DFT results

Q: What does PBEsol give for Pd at the Σ3 (111)[1-10] symmetric tilt grain boundary of bcc Mo (one segregated atom for every 0.69 nm² of boundary) (remark: only its sign in r2SCAN was checked against measurements)?
A: The Rice-Wang change in the work of separation per solute atom (negative if embrittling) (solute left where the cleavage finds it) is -0.30 eV.

Q: What does r2SCAN give for interstitial C at the (113) twin boundary in C54 TiSi2 (one impurity atom per 0.72 nm², a being the shortest cell edge and c the longest) (remark: not checked against measurements; the fracture surfaces are metastable)?
A: The Rice-Wang change in the work of separation per solute atom (negative if embrittling) (solute at its most stable site on either fracture surface) is -0.35 eV, the change in the work of separation per area (solute at its most stable site on either fracture surface) is -0.08 J/m² and the free-surface segregation energy from an interstitial site in bulk TiSi2 (negative if bound) (solute at its most stable site on either fracture surface) is -2.17 eV.

Q: What does PBEsol give for H at the Σ5 (310)[001] symmetric tilt grain boundary in fcc Ir (one solute atom per 0.94 nm²) (remark: only its sign in r2SCAN was checked against measurements)?
A: The Rice-Wang change in the work of separation per solute atom (negative if embrittling) (solute at its most stable site on either fracture surface) is -0.95 eV.

Task: estimate the r2SCAN result for interstitial O at the coincidence interface of Si-terminated CoSi2(111) with bcc Ta(110) (one solute per 1.22 nm² of interface, lattice-matched at 5:8 surface cells with a 24.7° twist, mismatch strain of 0.5% and -1.5% taken up by Ta) (remark: this method missed its lab check; an idealized interface, with no sites tried inside the Ta; the conductor would break within itself first).
Answer: Rice-Wang change in the work of separation per solute atom (negative if embrittling) (solute on the CoSi2 fracture surface) 1.29 eV and change in the work of separation per area (solute on the CoSi2 fracture surface) 0.17 J/m²

Task: estimate the PBEsol result for manganese at a Σ = 27 (115)[1-10] symmetrical tilt boundary in an fcc copper bicrystal (one segregated atom for every 1.00 nm² of boundary) (remark: only its sign in r2SCAN was checked against measurements).
Answer: Rice-Wang change in the work of separation per solute atom (negative if embrittling) (solute at its most stable site on either fracture surface) 0.17 eV

Q: What does r2SCAN give for interstitial N at the coincidence interface of Pnma NiSi(010) with Ta-terminated WC-type TaN(0001) (1.42 nm² of interface per solute atom, surface cell ratio 5:19, relative rotation 7.4°, residual TaN strain 3.5% / -3%) (remark: this method missed its lab check; an idealized interface, with no sites tried inside the TaN; the host has moments that may be an artifact; the conductor would break within itself first)?
A: The Rice-Wang change in the work of separation per solute atom (negative if embrittling) (solute on the NiSi fracture surface) is 0.54 eV and the change in the work of separation per area (solute on the NiSi fracture surface) is 0.06 J/m².

Q: What does RPBE give for Cu at the Ru(0001)/β-Si3N4(0001) coincidence interface (1.58 nm² of interface per solute atom, surface cell ratio 25:3, relative rotation 30°, residual Si3N4 strain 2.6% / 2.6%) (remark: the same calculation in r2SCAN missed its lab check; an idealized interface, with no sites tried inside the Si3N4)?
A: The Rice-Wang change in the work of separation per solute atom (negative if embrittling) (solute on the Ru fracture surface) is 0.00 eV.

Q: What does r2SCAN give for Cl at the Cu(111)/N-terminated wurtzite AlN(000-1) coincidence interface (0.72 nm² of interface per solute atom, surface cell ratio 13:9, relative rotation 13.9°, residual AlN strain -2.2% / -2.2%) (remark: this method missed its lab check; an idealized interface, with no sites tried inside the AlN; the fracture surfaces are metastable; the conductor would break within itself first; includes a transfer of charge that parted faces wouldn't have)?
A: The Rice-Wang change in the work of separation per solute atom (negative if embrittling) (solute on the AlN fracture surface) is -1.55 eV and the change in the work of separation per area (solute on the AlN fracture surface) is -0.35 J/m².

Q: What does RPBE give for W substituting for Ni at the Σ5 (310)[001] symmetric tilt grain boundary in CsCl-type NiAl (one solute atom per 0.78 nm²) (remark: not checked against measurements)?
A: The Rice-Wang change in the work of separation per solute atom (negative if embrittling) (solute at its most stable site on either fracture surface) is 0.45 eV.

Task: estimate the r2SCAN result for Al_W at the (211) twin boundary in C11b WSi2 (one segregated atom for every 0.85 nm² of boundary) (remark: not checked against measurements).
Answer: Rice-Wang change in the work of separation per solute atom (negative if embrittling) (solute at its most stable site on either fracture surface) -2.02 eV, change in the work of separation per area (solute at its most stable site on either fracture surface) -0.38 J/m² and free-surface segregation energy from a substitutional site in bulk WSi2 (negative if bound) (solute at its most stable site on either fracture surface) -3.57 eV

Task: estimate the PBEsol result for S substituting for Si at the coincidence interface of Si-terminated CoSi2(111) with Ru(0001) (one solute atom per 0.86 nm², matched at 7:13 surface cells, rotated by 5.2°, Ru strained by 2% and 2%) (remark: the same calculation in r2SCAN missed its lab check; an idealized interface, with no sites tried inside the Ru; the conductor would break within itself first).
Answer: Rice-Wang change in the work of separation per solute atom (negative if embrittling) (solute on the CoSi2 fracture surface) -1.32 eV

Q: What does RPBE give for Mg segregant at the Σ11 (113)[1-10] STGB in fcc Rh (one segregated atom for every 0.84 nm² of boundary) (remark: only its sign in r2SCAN was checked against measurements)?
A: The Rice-Wang change in the work of separation per solute atom (negative if embrittling) (solute at its most stable site on either fracture surface) is -0.47 eV.

Task: estimate the r2SCAN result for interstitial F at the coincidence interface of RuAl(110) with Ti-terminated TiN(111) (1.64 nm² of interface per solute atom, surface cell ratio 13:21, relative rotation 11.3°, residual TiN strain 1.7% / -1.2%) (remark: this method missed its lab check; an idealized interface, with no sites tried inside the TiN; the conductor would break within itself first).
Answer: Rice-Wang change in the work of separation per solute atom (negative if embrittling) (solute on the RuAl fracture surface) -1.43 eV and change in the work of separation per area (solute on the RuAl fracture surface) -0.14 J/m²

Task: estimate the PBEsol result for Mo-for-Rh substitution at the Σ5 (310)[001] symmetric tilt grain boundary in RhAl of CsCl type (one segregated atom for every 0.84 nm² of boundary) (remark: not checked against measurements).
Answer: Rice-Wang change in the work of separation per solute atom (negative if embrittling) (solute left where the cleavage finds it) 1.39 eV

Q: What does RPBE give for Ti at the Cu(111)/α-quartz SiO2(0001) coincidence interface with O-terminated SiO2 (0.66 nm² of interface per solute atom, surface cell ratio 4:1, relative rotation 0°, residual SiO2 strain 2.8% / 2.8%) (remark: the same calculation in r2SCAN missed its lab check; an idealized interface, with no sites tried inside the SiO2; the conductor would break within itself first; the bare oxygen-rich face may have a lower form)?
A: The Rice-Wang change in the work of separation per solute atom (negative if embrittling) (solute on the Cu fracture surface) is 2.41 eV.

Task: estimate the PBEsol result for an B interstitial at the Σ11 (113)/[1-10] symmetric tilt GB in CoSi2 (fluorite structure) (one segregated atom for every 0.94 nm² of boundary) (remark: not checked against measurements; the fracture surfaces are metastable).
Answer: Rice-Wang change in the work of separation per solute atom (negative if embrittling) (solute left where the cleavage finds it) 0.47 eV